## YMoO₃ (No. 62)
r²SCAN+U with spin-orbit coupling results
weak ferromagnetic moment per magnetic atom: 0.105 Bohr magnetons
spin canting angle: 2.13 °